In<sub>3</sub>P<sub>2</sub>As [Cm], neutral As monovacancy (VAs), calculated in a cell of 30 atoms
functional: DFT-PBE
mean outward NN displacement Δr around the defect: -0.234 Å
largest host-atom relaxation distance: 0.512 Å

Ge<sub>3</sub>N<sub>4</sub> [I-43d], neutral Ge monovacancy (VGe), calculated in a cell of 28 atoms
functional: DFT-PBE
mean outward NN displacement Δr around the defect: 0.012 Å
largest host-atom relaxation distance: 0.098 Å

CdZn<sub>2</sub>In<sub>2</sub>O<sub>6</sub> [R3m], neutral antisite In on the Cd sublattice (InCd), calculated in a cell of 44 atoms
functional: DFT-PBE
mean outward NN displacement Δr around the defect: -0.095 Å
largest host-atom relaxation distance: 0.242 Å

HfNbAlC [P-3m1], neutral Al vacancy, 32-atom cell
functional: DFT-r2SCAN
mean outward NN displacement Δr around the defect: -0.008 Å
largest host-atom relaxation distance: 0.092 Å

SnSi4Ge5 [Cm], neutral Si vacancy (site 2 of 4), 30-atom cell
functional: DFT-PBE
mean outward NN displacement Δr around the defect: -0.529 Å
largest host-atom relaxation distance: 1.997 Å

zinc-blende GaN [F-43m], neutral Ga vacancy, 32-atom cell
functional: DFT-PBEsol
mean outward NN displacement Δr around the defect: 0.182 Å
largest host-atom relaxation distance: 0.182 Å

NaCl-type HfC, neutral Hf monovacancy (VHf), calculated in a cell of 32 atoms
functional: DFT-r2SCAN
mean outward NN displacement Δr around the defect: 0.104 Å
largest host-atom relaxation distance: 0.104 Å

TiSiC2 [P63mc], neutral Si-on-C antisite (next to 3 Si and 1 Ti), 32-atom cell
functional: DFT-PBE
mean outward NN displacement Δr around the defect: 0.282 Å
largest host-atom relaxation distance: 0.723 Å

Zr6CN5 [P2/m], neutral Zr vacancy (site 2 of 4), 24-atom cell
functional: DFT-PBEsol
mean outward NN displacement Δr around the defect: 0.104 Å
largest host-atom relaxation distance: 0.114 Å

NaZnP [P4/nmm], neutral P monovacancy (VP), calculated in a cell of 24 atoms
functional: DFT-PBEsol
mean outward NN displacement Δr around the defect: -0.108 Å
largest host-atom relaxation distance: 0.113 Å

MgSiO<sub>3</sub> [R32], neutral O monovacancy (VO) (next to 2 Mg and 2 Si), calculated in a cell of 40 atoms
functional: DFT-PBE
mean outward NN displacement Δr around the defect: -0.092 Å
largest host-atom relaxation distance: 0.175 Å

TlInS<sub>2</sub>-II, neutral antisite In on the Tl sublattice (InTl), calculated in a cell of 28 atoms
functional: DFT-PBEsol
mean outward NN displacement Δr around the defect: -0.014 Å
largest host-atom relaxation distance: 0.014 Å

ordered Ga<sub>0.4</sub>Al<sub>0.6</sub>Sb [Cm], neutral Sb monovacancy (VSb) (site 2 of 5), calculated in a cell of 30 atoms
functional: DFT-r2SCAN
mean outward NN displacement Δr around the defect: -0.311 Å
largest host-atom relaxation distance: 0.817 Å

luzonite-type In<sub>0.25</sub>Ga<sub>0.75</sub>As, neutral As monovacancy (VAs), calculated in a cell of 32 atoms
functional: DFT-r2SCAN
mean outward NN displacement Δr around the defect: -0.241 Å
largest host-atom relaxation distance: 0.933 Å

tetragonal PbTiO<sub>3</sub>, neutral antisite Ti on the Pb sublattice (TiPb), calculated in a cell of 30 atoms
functional: DFT-PBEsol
mean outward NN displacement Δr around the defect: -0.053 Å
largest host-atom relaxation distance: 0.132 Å

GaAlAsSb [R3m], neutral antisite Ga on the Sb sublattice (GaSb), calculated in a cell of 28 atoms
functional: DFT-PBE
mean outward NN displacement Δr around the defect: -0.141 Å
largest host-atom relaxation distance: 0.170 Å

LiMgN [Pnma], neutral Mg-on-Li antisite, 24-atom cell
functional: DFT-PBEsol
mean outward NN displacement Δr around the defect: 0.042 Å
largest host-atom relaxation distance: 0.154 Å

Hf3TiN4 [Pm-3m], neutral N vacancy (next to 4 Hf and 2 Ti), 32-atom cell
functional: DFT-PBE
mean outward NN displacement Δr around the defect: 0.029 Å
largest host-atom relaxation distance: 0.030 Å

Pb2SSe [R-3m], neutral Se-on-Pb antisite, 28-atom cell
functional: DFT-PBE
mean outward NN displacement Δr around the defect: 0.065 Å
largest host-atom relaxation distance: 0.156 Å

Ga<sub>2</sub>AlAs<sub>3</sub> [P1], neutral Al monovacancy (VAl) (site 1 of 2), calculated in a cell of 24 atoms
functional: DFT-PBEsol
mean outward NN displacement Δr around the defect: -0.202 Å
largest host-atom relaxation distance: 0.277 Å

Pt<sub>3</sub>In<sub>7</sub> [Im-3m], neutral In monovacancy (VIn) (7-fold site), calculated in a cell of 40 atoms
functional: DFT-PBEsol
mean outward NN displacement Δr around the defect: -0.090 Å
largest host-atom relaxation distance: 0.364 Å

Cu<sub>3</sub>In<sub>2</sub>GaSe<sub>6</sub> [P-4m2], neutral In monovacancy (VIn), calculated in a cell of 24 atoms
functional: DFT-PBEsol
mean outward NN displacement Δr around the defect: -0.194 Å
largest host-atom relaxation distance: 0.213 Å

Sr<sub>2</sub>ZrTiO<sub>6</sub> [I4/m], neutral O monovacancy (VO) (6-fold site), calculated in a cell of 30 atoms
functional: DFT-PBE
mean outward NN displacement Δr around the defect: 0.087 Å
largest host-atom relaxation distance: 0.093 Å

Ir2Pd [I4/mmm], neutral Pd vacancy, 27-atom cell
functional: DFT-PBE
mean outward NN displacement Δr around the defect: -0.044 Å
largest host-atom relaxation distance: 0.117 Å